Calculated properties

Compound; Space group; Case; Functional; Remark; Result
SiGe₅N₈; I4̄, No. 82; +0.75% biaxial strain parallel to (001); LAK; doubtful; hole mass (harmonic mean over directions) 1.528 m_e
SnPtS₄; P3̄m1, No. 164; -; HSE06; -; calculated smallest direct gap 2.091 eV
TlPbI₃; Pm3̄m, No. 221; -; rSCAN; -; mean electron mass 0.17 m_e
Fe6TeSe5; R3; at 8 GPa; LDA; -; largest spin moment on one atom 2.611 μB
HfTiN₂; P4/mmm, No. 123; constrained to the HfZrN₂ lattice; PBEsol; -; elastic Debye temperature 568.5 K
ZrSeTe; -; sheet, on the lattice of MoSeTe; PET-OMAD-S (machine-learned potential); without LO-TO splitting; top optical phonon 290 cm-1
Ba₂SrSi₆N₂O₁₂; P3, No. 143; -; r2SCAN; -; hole mass (harmonic mean over directions) 2.081 m_e
SnF₄; I4/mmm, No. 139; -1.6% biaxial strain parallel to (001); rev-vdW-DF2; doubtful; hole mass (harmonic mean over directions) 3.026 m_e